DFT results

unsupported (001) nanosheet comprising 6 cationic layers of orthorhombic Pca21-Hf₀.₅Zr₀.₅O₂, 1×2 slab, polar along c, layer-by-layer Hf/Zr ordering, each 53 Å² cell carrying 1 added F⁻ on its positive face and 1 F in place of O on its negative face / HSE06 on r²SCAN+rVV10 geometries (remark: not checked against measurements) / vacuum level at the polarization's positive face minus that at its negative face 0.45 eV
a free-standing (0001) film of 6 cation layers cut from wurtzite (P63mc) GaN, 2×2 cell, with 1 × (NH2⁻ added on the positive face and H⁺ added on the negative face) per 35 Å² cell / r²SCAN+rVV10 (remark: not checked against measurements; unsure, as the film's gap is nearly or fully closed in r2SCAN+rVV10; without spin, though a triplet is lower in r2SCAN+rVV10; it may have no barrier to the lower form; sensitive to the arrangement of H; only metastable) / vacuum level at the polarization's positive face minus that at its negative face -2.54 eV